rhombohedral Hg2Cd2SSe3 (R3m, #160), neutral antisite selenium on the sulfur sublattice, 32-atom supercell, elemental reference states by r²SCAN => E_form 0.03 eV
monoclinic PtSnTiS6 (Cm, #8), neutral interstitial platinum, 27-atom supercell, elemental reference states by HSE06 (remark: doubtful: it includes the strain energy of another functional's geometry) => E_form 1.35 eV
GeBiTe3 (P-1), neutral Te vacancy (3-fold site), 30-atom cell, from the pure elements by r2SCAN+rVV10 => E_form 0.74 eV
monoclinic Ga2Si2O7 (C2/m, #12), neutral hydrogen in an interstitial position, 33-atom supercell, elemental reference states by rev-vdW-DF2 (remark: doubtful: it includes the strain energy of another functional's geometry) => E_form 1.76 eV
triclinic CuAg2PO4 (P1, #1), neutral vacancy on the oxygen sublattice (site 3 of 4), 32-atom supercell, elemental reference states by r²SCAN => E_form 3.60 eV
tetragonal In2ZnSc (P4/mmm, #123), neutral vacancy on the indium sublattice, 32-atom supercell, elemental reference states by r²SCAN (remark: doubtful) => E_form 1.45 eV
TiAl3 (P63/mmc), neutral Al-on-Ti antisite, 48-atom cell, Ti-rich by PET-OMat-S (machine-learned potential) => E_form 1.89 eV
Rb3PtO4 (I4/mmm), neutral Rb vacancy (4-fold site), 32-atom cell, from the pure elements by PBEsol => E_form 2.74 eV
monoclinic Ge3Sb2SeTe5 (Cm, #8), neutral antisite germanium on the tellurium sublattice (site 1 of 5), 33-atom supercell, elemental reference states by HSE06 (remark: doubtful: it includes the strain energy of another functional's geometry) => E_form 1.05 eV
A-type Pm2O3, neutral lithium in an interstitial position, 30-atom supercell, Pm-rich conditions by SevenNet-l3i5 (machine-learned potential) => E_form 1.26 eV
orthorhombic Al2In5Sb7 (Imm2, #44), neutral vacancy on the antimony sublattice (site 2 of 4), 28-atom supercell, elemental reference states by PBEsol => E_form 2.72 eV
Hf3PdNiAuAl3 (P3), neutral Hf-on-Al antisite, 27-atom cell, from the pure elements by SevenNet-0 (machine-learned potential) => E_form 1.21 eV
monoclinic Ge5S2Se2Te (Cm, #8), neutral vacancy on the selenium sublattice (site 2 of 2), 30-atom supercell, elemental reference states by BLYP (remark: doubtful: it includes the strain energy of another functional's geometry) => E_form 1.43 eV
Y4Au3Zn (P4/mmm), neutral Zn vacancy, 32-atom cell, from the pure elements by BEEF-vdW (remark: doubtful: it includes the strain energy of another functional's geometry) => E_form 1.43 eV
orthorhombic Co2TiB4 (Immm, #71), neutral vacancy on the cobalt sublattice, 35-atom supercell, elemental reference states by r2SCAN+rVV10 => E_form 2.40 eV
Hf2ZrNi4Sb4 (I-42m), neutral Sb interstitial, 33-atom cell, from the pure elements by r²SCAN => E_form 2.28 eV